Computed values

HSE06 on r²SCAN geometries run on non-crystalline Ga₂O₃, O vacancy (charge +1; the missing O was bonded to 3 Ga; nearest metals Ga at 1.7 Å, Ga at 2.0 Å, Ga at 2.3 Å, Ga at 3.1 Å and Ga at 3.2 Å) (remark: not checked against measurements; a learned potential made the glass; this form is never the stable one in HSE06) finished: standard deviation of the whole ESR pattern from In, Ga and H hyperfine splittings = 127.9 mT, standard deviation of the whole ESR pattern from In, Ga and H hyperfine splittings (without the nucleus that adds most) = 4.7 mT, participation ratio of the spin (as a share of a cell of about 180 atoms) = 0.022
r²SCAN run on O interstitial in an amorphous In-Zn mixed oxide (In:Zn = 1:3 by moles of metal), at a site where it rests at charge 0 as a peroxide ion, with O bonded to Zn at 1.95 Å, In at 2.21 Å, and O bonded to Zn at 1.95 Å, Zn at 2.06 Å, Fermi level at the conduction band minimum, against ½O2 (remark: a learned potential made the glass; not checked against measurements, and a related check on crystals missed; one site in one model; includes a lasting rearrangement of the glass) finished: formation energy (charge -2) = 0.12 eV